First-principles data

formula; symmetry; theory; remark; result
Lu14ZrTe18; P-1; r2SCAN+rVV10; -; "largest atomic magnetic moment 0.53 μB; J_s 0.00 T; Fermi-level spin polarization magnitude 0.00 %; energy by which FM order is favored over the best competing order -7 meV per magnetic atom"
Gd2Hf3; Cmcm; r2SCAN meta-GGA; -; "largest atomic magnetic moment 7.35 μB; J_s 1.31 T; Fermi-level spin polarization magnitude 13 %; energy by which FM order is favored over the best competing order 4 meV per magnetic atom"
LiTi2CO2; P63/mmc; r2SCAN meta-GGA; -; "largest atomic magnetic moment 0.07 μB; J_s 0.04 T; Fermi-level spin polarization magnitude 17 %"
Nb3Mo18Tc4S47; #8; r2SCAN+rVV10; the magnetic order is undecided; "largest atomic magnetic moment 0.69 μB; J_s 0.03 T; energy by which FM order is favored over the best competing order 0.0 meV per magnetic atom"
Li2ZnFe2(AsO3)2(OH)2; #12; r2SCAN+U; -; "largest atomic magnetic moment 3.40 μB; J_s 0.00 T; energy by which FM order is favored over the best competing order -10.6 meV per magnetic atom"
GdAgHg7Cd3Te4Se8; P1; HSEsol; -; "largest atomic magnetic moment 7.01 μB; J_s 0.11 T"
AlTi15O32; I-4m2; HSE06 hybrid DFT; the magnetic order is undecided; "largest atomic magnetic moment 0.20 μB; J_s 0.02 T"
Sc2Ni9Ir; #187; r2SCAN meta-GGA; -; "largest atomic magnetic moment 0.55 μB; J_s 0.32 T; Fermi-level spin polarization magnitude 49 %; energy by which FM order is favored over the best competing order 15 meV per magnetic atom"